{"formula": "monoclinic Zr₂In", "sg": "C2/m", "xc": "r²SCAN", "plasma frequency [eV]": 3.09, "rms Fermi velocity [×10⁵ m/s]": 4.03, "resistivity times mean free path [×10⁻¹⁶ Ω m²]": 22.2, "lowest plasma frequency [eV]": 2.03, "highest plasma frequency [eV]": 3.79, "resistivity times mean free path along best axis [×10⁻¹⁶ Ω m²]": 16.8}
{"formula": "BaAs2S4", "sg": "P1", "xc": "r2SCAN+rVV10", "volume [Å³ per atom]": 27.1}
{"formula": "monoclinic C₁₄H₁₂BrF₃O₂", "sg": "P2₁", "xc": "r2SCAN+rVV10", "field gradient Vzz (Br) [×10²¹ V/m²]": 74.4, "field gradient's asymmetry (Br)": 0.08, "quadrupole coupling size (Br) [MHz]": 555, "highest NQR line (Br) [MHz]": 278}
{"formula": "tetragonal Hf₂CuAs₃", "sg": "P4̄m2", "xc": "r²SCAN", "mean interband ε2 from 800 to 2500 nm": 24}
{"formula": "cubic LuPdCuCd", "sg": "F4̄3m", "xc": "r²SCAN", "volume [Å³ per atom]": 17.9}
{"formula": "monoclinic MnHfSe₄", "sg": "P2/m", "xc": "r2SCAN+rVV10", "elastic constant (C46) [GPa]": 4.2}
{"formula": "CuNb2Te4", "sg": "P3m1", "xc": "r2SCAN+rVV10", "permittivity at 633 nm (ε1)": 17, "permittivity at 633 nm (ε2)": 11}
{"formula": "Te2Se", "sg": "Pnnm", "xc": "r2SCAN+rVV10", "mean Bader charge (Te) [e]": 0.10, "mean Bader charge (Se) [e]": -0.20}
{"formula": "triclinic C₁₄H₁₄O₃", "sg": "P1̄", "xc": "HSE06", "calculated least direct gap [eV]": 2.84, "calculated band gap with spin-orbit coupling [eV]": 2.84}
{"formula": "monoclinic Pu₂VCl₈", "sg": "C2/m", "xc": "r2SCAN+U+rVV10", "electrons per atom (filled shells, Pu 6d)": 1.8, "electrons per atom (filled shells, Pu 5f)": 5.2, "band centre from the valence band top (filled shells, Pu 5f) [eV]": -0.99, "electrons per atom (filled shells, V 3d)": 3.6, "band centre from the valence band top (filled shells, V 3d) [eV]": -0.95, "electrons per atom (filled shells, Cl 3p)": 5.3}
{"formula": "tetragonal ordered SrZn₂Sn₁.₅Ge₀.₅", "sg": "P4̄m2", "xc": "r²SCAN", "density [g/cm³]": 6.15}
{"formula": "monoclinic KEuSiS₄", "sg": "P2₁/m", "xc": "r²SCAN", "electrons per atom (filled shells, K 3p)": 6.0, "band centre from the Fermi level (filled shells, K 3p) [eV]": -12.97, "electrons per atom (filled shells, Eu 5d)": 1.6, "electrons per atom (filled shells, Eu 4f)": 6.5, "band centre from the Fermi level (filled shells, Eu 4f) [eV]": -0.85, "electrons per atom (filled shells, Si 3p)": 2.2}
{"formula": "CaNd2S2F4", "sg": "I4/mmm", "xc": "HSE06", "remark": "4f levels left out", "calculated least direct gap [eV]": 2.53}
{"formula": "pyrite-type SiN₂", "xc": "r²SCAN", "distance to the next valence band [eV]": 0.00}
{"formula": "orthorhombic MgMnZn₆", "sg": "Pmm2", "xc": "r²SCAN", "nearest neighbours (Zn–Zn) [Å]": 2.63, "nearest neighbours (Mn–Zn) [Å]": 2.68, "nearest neighbours (Mg–Zn) [Å]": 2.78}
{"formula": "cubic Ca₂PtAu", "sg": "Fm3̄m", "xc": "r²SCAN", "states at the Fermi level per eV per atom of its element (Ca 3d)": 0.55, "states at the Fermi level per eV per atom of its element (Pt 5d)": 0.12, "states at the Fermi level per eV per atom of its element (Au 5d)": 0.033}